First-principles data

compound, symmetry, functional, result
Mn3FePt6, Cm, DFT-r2SCAN, volume 14.7 Å3/atom
Be2Si2AsP3, C2, DFT-r2SCAN, "lattice thermal conductivity κ_a at 300 K from r2SCAN BTE calculations 83.99 W m-1 K-1; lattice thermal conductivity along the b axis at 300 K (BTE, r2SCAN) 80.44 W m-1 K-1; κ_L along c at 300 K (r2SCAN-BTE) 85.04 W m-1 K-1; MFP below which phonons contribute 50% of κ_lat at 300 K (r²SCAN, BTE) 561.2 nm; direction-averaged phonon thermal conductivity of the isotopically pure crystal at 300 K from the Boltzmann transport equation with r2SCAN 83.28 W m-1 K-1; Γ_4ph/Γ_total of heat-carrying phonons at 300 K (r2SCAN, BTE) 4.9 %"